[r2SCAN ΔSCF] monoclinic HfO2 (P21/c), La on Hf's site next to a vacancy of O, charge -1, on the O site with 3 Hf at 2.04 to 2.14 Å, atom: Hf with 6 O at 2.03 to 2.28 Å, 2.2 Å from the defect (remark: such values missed their lab check, which had only other elements; the frozen core may make Hf's shifts 10 to 20% too large): core-level Hf 4f binding-energy shift (relative to the perfect crystal) = -1.18 eV, initial-state part of the Hf 4f shift (relative to the perfect crystal) = -0.69 eV, final-state (screening) part of the Hf 4f shift (relative to the perfect crystal) = -0.49 eV
[r2SCAN+rVV10] amorphous SiO2 with 4.1 OH per nm², band of the Si-N stretch of N bonded to two C and Si (mixed with the skeletal bend at Si bonded to two C, N and O; skeletal bend at N bonded to two C and Si; one mode per cell) at the reacting site after the step O-H* + SiMe3(NC4H8) → O-SiMe2(NC4H8)* + CH4, 1.5 nm² cell (remark: one small patch, and a learned potential made the glass; the product may have lower forms; less sure, as it couples to atoms that were held): share of the named motion in the band = 30 %